Calculated properties

monoclinic TiSiO$_{4}$ (P2$_{1}$/c), (001) surface, 9.5 Å thick film; HSE06; computed band gap: 3.8 eV
orthorhombic YAsS (Pnma), P$_{\mathrm{S}}$, 1-in-16 replacement; PBEsol; largest single-site spin moment (m$_{max}$): 0.339 μ_B
monoclinic Mg$_{2}$RhNiSb$_{2}$ (C2/c), Si$_{\mathrm{Sb}}$, 1-in-8 replacement; HISS; mean density of states in a window of roughly ±0.4 eV centred on E$_{F}$: 0.305 states/eV per atom
orthorhombic Ru$_{4}$Co$_{4}$Ni$_{3}$Rh (Fmm2); MACE-MPA-0 (machine-learned potential); polycrystalline shear wave velocity: 3.385 km s⁻¹; θ$_{D}$ from the mean sound velocity: 485.0 K
tetragonal Ta$_{8}$Ru (I4/mmm), (100) surface, 9.7 Å thick film; MS-B86bl; mean density of states in a window of roughly ±0.2 eV centred on E$_{F}$: 0.960 states/eV per atom
rhombohedral LaIr$_{4}$Se$_{8}$ (R$\bar{3}$m); mBEEF; mean density of states in a window of roughly ±0.4 eV centred on E$_{F}$: 0.462 states/eV per atom
orthorhombic Ba$_{2}$ZnAl$_{2}$ (Immm), (010) surface, 10.3 Å thick film; PBEsol; electron work function: 3.3 eV
orthorhombic Zr$_{3}$Co$_{4}$Ge$_{2}$Si$_{2}$ (Immm), V$_{\mathrm{Si}}^{×}$, 33-atom cell, μ$_{i}$ = μ$_{i}$(pure element); r2SCAN; formation energy: 4.1 eV